DFT results

crystal; space group; system; functional; remark; result
amorphous Al2O3 with 7.2 OH per nm²; -; "tetrakis(dimethylamido)hafnium adsorbed on a full inhibitor layer of butylphosphonic acid (bound by BuPO3H2 + OH* → PC4H10O3* + H2O; 5.4 per nm²), 1.11 nm² cell"; HSE06-D3(BJ)//r2SCAN+rVV10; "not checked against measurements; one patch of a glass that a learned potential made; the reference layer relaxed to a lower form; the slab has a lower form"; non-dissociative adsorption energy (negative if bound) -0.66 eV
isolated neutral In–In diatomic system; -; lowest unrestricted SCF solution located; scalar-relativistic r2SCAN; -; "N↑ − N↓ at 1.6 Å separation 2; N↑ − N↓ at 1.8 Å separation 2; N↑ − N↓ at 2 Å separation 2; N↑ − N↓ at 2.2 Å separation 2; N↑ − N↓ at 2.4 Å separation 2; N↑ − N↓ at 2.6 Å separation 2"
Al_Hf in an amorphous-HfO2 stack with Ti3AlC(001) electrodes on both sides; -; 9.1 angstrom from the electrode's outer atomic plane at interface no. 2, inside non-crystalline HfO2, bonding partners 7 O, 7.2×10¹³ per square centimetre; r2SCAN meta-GGA; "one site in one model; not checked against measurements"; formation energy at the Fermi level of the electrode, with fcc Al and hcp Hf as reservoirs 0.77 eV
gas-phase dissociative ionization e⁻ + GeCl3(acac) → GeCl2(acac) + Cl⁺ + 2 e⁻; -; acac: acetylacetonato; B2GP-PLYP-D3(BJ)//ωB97X-D3(BJ); not checked against measurements; thermochemical onset at 0 K 16.32 eV
bare Ru(0001) surface; -; "reaction Hf(NMe2)4 → C8H23HfN4* + H* (by C-H scission; Hf(NMe2)4 = tetrakis(dimethylamido)hafnium) at a full inhibitor layer of pyridine (bound by pyridine → pyridine*; 2.5 per nm²), less one molecule per cell,, 1.57 nm² of surface per supercell"; r2SCAN+rVV10; "other bonds change too; the inhibitors move aside, over an unknown barrier"; "d(C–H) of the reacting pair at the TS 1.51 Å; d(H–Ru) of the reacting pair at the TS 1.66 Å; d(C–Ru) of the reacting pair at the TS 2.24 Å"
R3m-phase InGaZnO4 doped on the Zn site at Ca/(Ca + Zn) = 25 at.% (3.1×10²¹ Ca atoms/cm³); -; crystalline, Ga and Zn in distinct layers, ordered neutral dopants, lattice constants fixed at pristine r2SCAN values, SOC neglected; TASK on r2SCAN geometries; not checked against measurements; "calculated band gap of the pristine host 2.669 eV; energy separation of filled and empty bands in the doped crystal at the calculated k-points 3.103 eV"
HfZrO4; P-1; N on O's site, an ordered alloy, on the 2i site with 1 Hf + 2 Zr + 1 O neighbours at a mean 2.20 Å; r2SCAN with HSE06 band edges; "an unsure finite-size correction; the host's gap may be too narrow; this method missed its lab check"; "(5+/4+) transition level above the valence band 0.63 eV; (5+/4+) transition level below the conduction band 4.75 eV; (4+/2+) transition level above the valence band 1.21 eV; (4+/2+) transition level below the conduction band 4.17 eV"
gaseous CrBr3⁺; -; triplet, cation of: chromium tribromide; PBE0-D3(BJ)//ωB97X-D3(BJ); a ground state's spin is unsure; relative electronic energy of the quintet state (triplet = 0) 0.31 eV
gas-phase ligand exchange Pt(CH3)3Cp + AlH3 → PtH(CH3)3 + AlH2Cp; -; -; ωB97X-D3(BJ); -; "entropy change at 298 K and 1 bar from the separated reactants to the singlet activated complex of step 1 of 2 -169.7 J/(mol K); vibrational zero-point term in H(TS) − H(separated reactants) for elementary step 1 of 2 along the singlet route 8.9 kJ/mol"
interstitial N at the coincidence interface of tetragonal WSi2(110) with N-terminated TiN(111); -; one impurity atom per 0.71 nm², near-coincidence match of 4:9 surface cells, in-plane rotation 0.2°, misfit accommodated by straining TiN 1.2% and 0.4%; DFT (PBEsol); "not checked against measurements; an idealized interface, with no sites tried inside the TiN"; E_seg at the most stable site, relative to a bulk WSi2 interstitial site (negative = bound) -3.41 eV
amorphous phase of In-Ga-Zn-O with 3:2:1 cation stoichiometry; -; "O atom (bonded to 1 In, 1 Ga and 1 Zn; 3.67 Å from the defect) at interstitial H (charge +1; as a hydroxyl; nearest metals In at 2.4 Å, In at 2.6 Å, Ga at 2.6 Å, Ga at 2.6 Å and Zn at 2.7 Å)"; HSE06 on r2SCAN geometries; "such values missed their lab check; a learned potential made the glass; the sign means little, as η is near 1"; nuclear quadrupole coupling constant C_Q of ¹⁷O -5.20 MHz
electron-attachment-induced fragmentation of vapor-phase SiFI3 into SiFI2⁻ and neutral I; -; -; B2GP-PLYP-D3(BJ)//ωB97X-D3(BJ); not checked against measurements; thermochemical onset at 0 K -0.05 eV
clean RuAl(110) slab; -; "surface Al atom (bonded to 6 Ru and 3 Al, and to F of the adsorbate; level with the adsorbate-free surface's top heavy atom) beside reacted HF (split into F (on Al and Ru) and H (on Ru)), adsorbate coverage of 1.00 per nm²"; r2SCAN ΔSCF on r2SCAN+rVV10 geometries; "its lab check passed, but had no case like this; other products may be lower"; "XPS chemical shift of Al 2p3/2 from the substrate component 1.02 eV; initial-state part of BE(Al 2p3/2) − BE(substrate Al 2p3/2) 0.88 eV; core-hole screening contribution to the Al 2p3/2 BE shift relative to the substrate signal 0.14 eV"
solid-state Mo(C6H6)2; -; molecular crystal, space group Pa-3, 4 formula units per primitive cell, hypothetical packing copied from the Cr analogue; rev-vdW-DF2; "this method missed its lab check on differences between like compounds; melting and decomposition are ignored; this method overstates metal-organics' vapor pressures, on average over tenfold; the crystal wasn't fully relaxed; this functional's sublimation energies depend on the pseudopotentials"; "base-10 logarithm of the vapor pressure in Pa at 25 °C -2.2; base-10 logarithm of the vapor pressure in Pa at 75 °C 0.1; base-10 logarithm of the vapor pressure in Pa at 125 °C 1.9; base-10 logarithm of the vapor pressure in Pa at 175 °C 3.2; T_sub at a vapor pressure of 1 Torr 407 K"
aqueous ZrF3-OZr(OH)3 + HF + H3O⁺ reaction (Zr–O cleavage, ZrO2 cluster model); -; with 3 extra waters treated explicitly, 1 mol L⁻¹ preassembled etchant, metal first coordinates the incoming group; ωB97M-V/C-PCM//B3LYP-D4; "this method missed its lab check; the change with temperature is unreliable; the metal has fewer neighbors than in many solids, so may react far more easily than its film; the metal may hold too few waters; ωB97M-V's barriers on metals are below measured ones; forms with a further bridge, which can be much lower, were left out"; per-bond log10 TST rate (rate in s⁻¹) for 1 M preassociated etchant at T = 80 °C 3.0
single H trapped at an O vacancy in amorphous In–Ga–O with an In:Ga cation ratio of 1:5; -; charge -1, H coordinated by 2 Ga (1.58 Å, 1.74 Å), nearest-neighbour O of H at 2.38 Å; r2SCAN meta-GGA; "a learned potential made the glass; this method's wavenumbers just missed their lab check"; "highest hydrogen mode frequency, harmonic 1975 cm⁻¹; net atomic charge of H from Bader analysis -0.43 e"